First-principles data

trigonal ordered Mg0.2Zn0.8S (space group No. 156) by r²SCAN -> lattice thermal conductivity in its best direction at 300 K by the Boltzmann equation in r2SCAN 22.89 W/(m K), rise in the lattice thermal conductivity in r2SCAN at 300 K with one isotope of each element 5.0 %
rhombohedral KPt2Se3 (space group No. 166) by derived from AMSET without the carriers' screening of phonons (r²SCAN's bands fitted to HSE06's, with spin-orbit coupling), and from the phonons' Boltzmann equation (r²SCAN+rVV10) -> peak figure of merit with electrons at 900 K for the lattice scaled from 300 K 1.025
ZnCr2O4 (space group Fd-3m) by HSE -> computed least direct gap 4.59 eV
tetragonal NaMnSb (space group No. 129) by r²SCAN -> computed least direct gap 1.27 eV
orthorhombic K2CuNbSe4 (space group No. 70) by r²SCAN -> bulk modulus 20 GPa
orthorhombic Y2AsO (space group No. 59) by r²SCAN -> density 5.32 g/cm³, energy above competing phases 44 meV/atom, cohesive energy 5.96 eV/atom, states at Fermi level 0.33 per eV per atom
orthorhombic SiTe (space group No. 36) by vdW-DF-cx -> computed least direct gap 0.51 eV
orthorhombic Ti4GeN2 (space group No. 63) by r²SCAN -> resistivity at 300 K of a square wire 8 nm wide in r2SCAN, with any correction for spin-orbit coupling 37.5 μΩ cm, Drude lifetime of the electrons at 300 K in r2SCAN, with any correction for spin-orbit coupling 13.1 fs, phonon-limited resistivity at 77 K by Ziman's formula in r2SCAN, with any correction for spin-orbit coupling 3.46 μΩ cm, plasma energy in r2SCAN, with any correction for spin-orbit coupling 2.93 eV, rise of the phonon-limited resistivity with temperature at 300 K in r2SCAN, with any correction for spin-orbit coupling 0.431 % per K, ratio of the highest to the lowest resistivity by direction in r2SCAN, with any correction for spin-orbit coupling 2.95